{"compound": "reaction H2* → 2 H* on Al/Ni-terminated NiAl(110) precovered with 8.5 O per nm²", "system": "supercell area of 0.94 nm²", "method": "optB88-vdW//rev-vdW-DF2", "remark": "the same calculation in rev-vdW-DF2 missed its lab check on clean surfaces' barriers", "activation barrier from the adsorbed reactant [eV]": 0.55, "reverse activation barrier from the separately adsorbed products [eV]": 0.34, "energy of the transition state relative to the gas-phase reactant [eV]": 0.45, "energy of the transition state less that on the clean surface, both relative to the gas [eV]": 0.17}
{"compound": "breakdown of CCCH2CHO already adsorbed on tungsten (110) into CH2CHO* and C2*", "method": "optB88-vdW//rev-vdW-DF2", "remark": "the same calculation in rev-vdW-DF2 missed its lab check", "activation barrier from the adsorbed reactant [eV]": 0.69}
{"compound": "CH3C(CH3)CH3(a) → CH3C(CH2)CH3(a) + H(a) on the Si-terminated (112) face of the tetragonal polymorph of WSi2", "method": "RPBE//rev-vdW-DF2", "activation barrier from the adsorbed reactant [eV]": 1.98}
{"compound": "*CHNH → *HCN + *H over Ir(111)", "method": "optB88-vdW//rev-vdW-DF2", "remark": "the same calculation in rev-vdW-DF2 missed its lab check", "activation barrier from the adsorbed reactant [eV]": 1.45}
{"compound": "cyclo[CH2CH2CH2CH2CH2CH]* → cyclo[CH2CH2CH2CH2CHCH]* + H* on Si-terminated tetragonal MoSi2(112)", "method": "rev-vdW-DF2", "remark": "this method missed its lab check", "activation barrier from the adsorbed reactant [eV]": 1.76}
{"compound": "reaction Sc(CH3NC(CH3)NCH2)(Me-amd)2* → Sc(Me-amd)2* + CH3NC(CH3)NCH2* on Sc/Si-terminated ScSi(010) (axes c < a < b)", "system": "Me-amd: N,N'-dimethylacetamidinate", "method": "rev-vdW-DF2", "remark": "this method missed its lab check; the program warned about an electronic state", "activation barrier from the adsorbed reactant [eV]": 0.78}
{"compound": "*Ru(CH2CHCHCH2) → *Ru(CH2CHCCH2) + *H over Ru(10-15)", "method": "r2SCAN+rVV10//rev-vdW-DF2", "remark": "the same calculation in rev-vdW-DF2 missed its lab check", "activation barrier from the adsorbed reactant [eV]": 0.98}
{"compound": "decomposition of adsorbed SiBrCl to adsorbed SiBr and adsorbed Cl on silicon-terminated TiSi(210) (indexed with b < c < a)", "method": "rev-vdW-DF2", "remark": "this method missed its lab check", "activation barrier from the adsorbed reactant [eV]": 0.15}
{"compound": "cyclo[CH(SiI3)CHCHCHCH]_ads → cyclo[CH(SiI2)CHCHCHCH]_ads + I_ads at the Ni/Si-terminated NiSi(111) surface", "method": "optB88-vdW//rev-vdW-DF2", "remark": "the same calculation in rev-vdW-DF2 missed its lab check", "activation barrier from the adsorbed reactant [eV]": 0.38, "energy of the transition state relative to the gas-phase reactant [eV]": -1.76}
{"compound": "dissociation of adsorbed Ta(HCl)(NH)Cl2 to adsorbed Ta(NH)Cl2 and HCl on N-terminated ε-TaN(10-11)", "method": "r2SCAN+rVV10//rev-vdW-DF2", "remark": "the same calculation in rev-vdW-DF2 missed its lab check; a reactant or product has no intact minimum", "activation barrier from the adsorbed reactant [eV]": 0.70}
{"compound": "H atom transfer from adsorbed NH2 to the Si-terminated NbSi2(10-12) surface, leaving NH*", "method": "RPBE//rev-vdW-DF2", "remark": "the surface itself rearranges", "activation barrier from the adsorbed reactant [eV]": 1.47}
{"compound": "reaction Al(CH3)ClI* → AlClI* + CH3* on Al-terminated γ-TiAl(110)", "method": "optB88-vdW//rev-vdW-DF2", "remark": "the same calculation in rev-vdW-DF2 missed its lab check", "activation barrier from the adsorbed reactant [eV]": 0.34, "energy of the transition state relative to the gas-phase reactant [eV]": -1.48}
{"compound": "the reaction Al(CH2CHCH2)Cl2* → Al(CH2CHCH2)Cl* + Cl* on Al/Co-terminated CoAl(110)", "method": "RPBE//rev-vdW-DF2", "activation barrier from the adsorbed reactant [eV]": 0.19, "energy of the transition state relative to the gas-phase reactant [eV]": -1.30}
{"compound": "dissociation of adsorbed COOH into adsorbed CO2 and adsorbed H on the Ru/Si-terminated (110) surface of CsCl-type RuSi", "method": "optB88-vdW//rev-vdW-DF2", "remark": "the same calculation in rev-vdW-DF2 missed its lab check", "activation barrier from the adsorbed reactant [eV]": 1.04}
{"compound": "the reaction Si(CH3)2(N(CH3)2)* → N(CH3)2* + Si(CH3)2* on Mo(110)", "method": "optB88-vdW//rev-vdW-DF2", "remark": "the same calculation in rev-vdW-DF2 missed its lab check", "activation barrier from the adsorbed reactant [eV]": 0.74}
{"compound": "process Ti(NH3)Cl2(a) → Ti(HCl)(NH2)Cl(a) at the N/Ti-terminated TiN(100) surface", "method": "rev-vdW-DF2", "remark": "this method missed its lab check", "activation barrier from the adsorbed reactant [eV]": 1.63}